First-principles data

LAK on r²SCAN geometries run on InGaZnO4 (R3m) with Ce on 6.25% of the Ga sites (7.7×10²⁰ cm⁻³), crystal with Ga and Zn in separate layers, periodic array of neutral dopants, at the undoped r2SCAN lattice, no spin-orbit coupling (remark: not checked against measurements; its carriers are neither clearly free nor bound) finished: mean energy of the second-lowest majority-spin Ce f level in the conduction band (above the valence band edge) = 3.74 eV, bottom of the second-lowest majority-spin Ce f level in the conduction band (above the valence band edge) = 3.60 eV, top of the second-lowest majority-spin Ce f level in the conduction band (above the valence band edge) = 4.02 eV, filling of the second-lowest majority-spin Ce f level in the conduction band = 0.0 %, share on Ce of the second-lowest majority-spin Ce f level in the conduction band = 88 %
LAK on r²SCAN geometries run on Zn2SnO4 (P4122) with Ce on 12.5% of the Zn sites (3.1×10²¹ cm⁻³), periodic array of neutral dopants, site beside 4 O, at the undoped r2SCAN lattice, no spin-orbit coupling (remark: not checked against measurements) finished: mean energy of the second-lowest majority-spin Ce f level in the conduction band (above the valence band edge) = 4.63 eV, bottom of the second-lowest majority-spin Ce f level in the conduction band (above the valence band edge) = 4.33 eV, top of the second-lowest majority-spin Ce f level in the conduction band (above the valence band edge) = 4.73 eV, filling of the second-lowest majority-spin Ce f level in the conduction band = 0.0 %, share on Ce of the second-lowest majority-spin Ce f level in the conduction band = 72 %